Calculated properties

Q: What does DFT-PBEsol give for a sheet of AlBCO?
A: The lowest optical phonon frequency at Γ (imaginary shown as negative) is 115.9 cm^-1.

Task: estimate the PET-OMat-S (machine-learned potential) result for cubic perovskite CsHgF3 ((001) in-plane biaxial strain of -1.2%).
Answer: total energy per atom referenced to zero strain 1.572 meV atom⁻¹ and mean biaxial stress (tension positive) -1.061 GPa

In experiments on TiO2 (P42/mnm), the band gap is 3.0 eV (rutile, direct).
Q: What does GW (G₀W₀@PBEsol) give for rutile (TiO2)?
A: The calculated bandgap energy is 3.22 eV.

Task: estimate the PET-OMat-S (machine-learned potential) result for Ti3CN2 in C2/m, monoclinic.
Answer: lowest optical phonon frequency at Γ (imaginary shown as negative) 173.1 cm^-1

Task: estimate the DFT-HSE06 result for ZnHgS2 in P-4m2, tetragonal (ε_[100] = +0.75%, uniaxial).
Answer: calculated smallest direct gap 1.629 eV

Q: What does DFT-PBE give for GeAlAsSe in P4/mmm, tetragonal?
A: The θ_D from elastic constants is 367.7 K.

Q: What does DFT-PBEsol give for Ti3V3Al2C4 in P-3m1?
A: The V/N is 11.5 A^3/atom.

Task: estimate the DFT (LDA) result for TaNb3As2P2 in Cm (+2.25% biaxial strain in the (010) plane).
Answer: calculated bandgap energy 0.00 eV

Q: What does DFT-PBE give for Ba2Sn3 in Immm, orthorhombic?
A: The formation energy from the elements is -0.55 eV/atom.

Q: What does DFT-PBEsol give for a nanosheet of InGaSe2 (ε_biax = +2.4% in plane)?
A: The average distance from each atom to its closest neighbor is 2.575 angstrom, the thickness d from the bottommost to the topmost atom is 5.004 angstrom, the shortest Ga–X distance (X in the first shell) is 2.529 angstrom and the longest Ga bond length in the first coordination shell is 2.611 angstrom.

Q: What does DFT (LDA) give for MgCdGa4O8 in F-43m, cubic ((001) in-plane biaxial strain of +1%)?
A: The V/N is 10.9 A^3/atom.

Q: What does MACE-MPA-0 (machine-learned potential) give for Li6BiAs in P4/mmm, tetragonal?
A: The V/N is 16.6 A^3/atom.